Computed values

Task: estimate the LDA result for rutile TiO2 with 2 Y_Ti and 1 V_O per 8-f.u. cell (most stable configuration found, (101)-oriented film coherently strained on SnO2, P1 symmetry, axes of the ideal rutile cell, monodomain, 0 K, fixed strain) (remark: the same calculation in r2SCAN+rVV10 missed its lab check; r2SCAN+rVV10 missed a lab check of how strain shifts anatase's soft mode; undoped rutile TiO2 comes out much too soft).
Answer: through-thickness polarization induced by a 1 MV/cm field (polarity with the stronger response) 3.05 μC/cm2 and stored energy density at an out-of-plane field of 1 MV/cm in the softer direction 1.52 J/cm³

Q: What does PBEsol give for rutile TiO2 with 1 Al for Ti and 1 F for O in 8 formula units (lowest arrangement found, (101) film clamped to the lattice of RuO2, space group P1, the ideal rutile cell's axes, single domain at 0 K and fixed strain) (remark: the same calculation in r2SCAN+rVV10 missed its lab check; for one orientation of the dopants; r2SCAN+rVV10 missed a lab check of how strain shifts anatase's soft mode; undoped rutile TiO2 comes out much too soft)?
A: The through-thickness polarization induced by a 1 MV/cm field (polarity with the stronger response) is 10.06 μC/cm2 and the stored energy density at an out-of-plane field of 1 MV/cm in the softer direction is 4.84 J/cm³.

Task: estimate the LDA result for perovskite SrTiO3 with 1 Ti replaced by Zr in a supercell of 4 formula units (monodomain P1 phase in a (001) film, misfit strain um = 0%, pseudocubic axes a ≤ b, constant-strain conditions, T = 0 K) (remark: the same calculation in r2SCAN+rVV10 missed its lab check; for one orientation of the dopants; the cell is polar, so this may be a frozen ferroelectric's response; its symmetry isn't settled; r2SCAN+rVV10 missed a lab check of how strain shifts anatase's soft mode; omits the quantum motion that keeps real SrTiO3 non-polar).
Answer: through-thickness polarization induced by a 1 MV/cm field (polarity with the stronger response) 7.58 μC/cm2 and stored energy density at an out-of-plane field of 1 MV/cm in the softer direction 4.53 J/cm³

Q: What does LDA give for rutile TiO2 codoped with 1 Al_Ti and 1 F_O per 8 f.u. (most stable configuration found, (001)-oriented film, -2% in-plane biaxial strain, Cm symmetry, axes of the ideal rutile cell, a ≤ b, monodomain, fixed strain, 0 K) (remark: the same calculation in r2SCAN+rVV10 missed its lab check; r2SCAN+rVV10 missed a lab check of how strain shifts anatase's soft mode; undoped rutile TiO2 comes out much too soft)?
A: The through-thickness polarization induced by a 1 MV/cm field (polarity with the stronger response) is 8.37 μC/cm2 and the stored energy density at an out-of-plane field of 1 MV/cm in the softer direction is 4.16 J/cm³.

Q: What does r2SCAN+rVV10 with PBEsol's Born charges and ε∞ give for MgO:Be (rock salt, 1 Be_Mg in 16 f.u.) ((001) film at +2% biaxial strain, space group Cm, pseudocubic axes a ≤ b, single domain at 0 K and fixed strain) (remark: not checked against measurements; r2SCAN+rVV10 missed a lab check of how strain shifts anatase's soft mode; r2SCAN+rVV10 misses the rise in permittivity seen in real (Be,Mg)O films)?
A: The through-thickness polarization induced by a 1 MV/cm field (polarity with the stronger response) is 0.67 μC/cm2 and the stored energy density at an out-of-plane field of 1 MV/cm in the softer direction is 0.34 J/cm³.

Task: estimate the LDA result for SrTiO3 perovskite ((111) film at +1% biaxial strain, space group Cc, pseudocubic axes a ≤ b ≤ c, single domain at 0 K and fixed strain) (remark: the same calculation in r2SCAN+rVV10 missed its lab check; functionals disagree on how polar it is; seems to include a switch that may be irreversible; the cell is polar, so this may be a frozen ferroelectric's response; r2SCAN+rVV10 missed a lab check of how strain shifts anatase's soft mode; omits the quantum motion that keeps real SrTiO3 non-polar).
Answer: through-thickness polarization induced by a 1 MV/cm field (polarity with the stronger response) 30.54 μC/cm2 and stored energy density at an out-of-plane field of 1 MV/cm in the softer direction 5.29 J/cm³

Task: estimate the r2SCAN+rVV10 with PBEsol's Born charges and ε∞ result for rutile TiO2 with 2 Al_Ti and 1 V_O per 8-f.u. cell (most stable configuration found, (001)-oriented film, +1% in-plane biaxial strain, Cm symmetry, axes of the ideal rutile cell, a ≤ b, monodomain, fixed strain, 0 K) (remark: this method missed its lab check; r2SCAN+rVV10 missed a lab check of how strain shifts anatase's soft mode; undoped rutile TiO2 comes out much too soft).
Answer: through-thickness polarization induced by a 1 MV/cm field (polarity with the stronger response) 6.28 μC/cm2 and stored energy density at an out-of-plane field of 1 MV/cm in the softer direction 3.13 J/cm³

Task: estimate the LDA result for rutile TiO2 codoped with 1 Al_Ti and 1 F_O per 8 f.u. (most stable configuration found, (101)-oriented film coherently strained on SnO2, P1 symmetry, axes of the ideal rutile cell, monodomain, 0 K, fixed strain) (remark: the same calculation in r2SCAN+rVV10 missed its lab check; for one orientation of the dopants; the cell is polar, so this may be a frozen ferroelectric's response; r2SCAN+rVV10 missed a lab check of how strain shifts anatase's soft mode; undoped rutile TiO2 comes out much too soft).
Answer: through-thickness polarization induced by a 1 MV/cm field (polarity with the stronger response) 8.23 μC/cm2 and stored energy density at an out-of-plane field of 1 MV/cm in the softer direction 4.19 J/cm³